{"compound": "ordered Sn0.7Si0.3", "space_group": "Imm2, No. 44", "system": "under biaxial strain of +2% in the (001) plane", "method": "DFT (PBEsol)", "lattice constant a [Å]": 3.888, "lattice constant b [Å]": 5.804, "lattice constant c [Å]": 21.57, "density [g/cm³]": 6.245, "mean distance to the nearest neighbour [Å]": 2.777, "shortest distance from Sn to its first shell of neighbours [Å]": 2.713}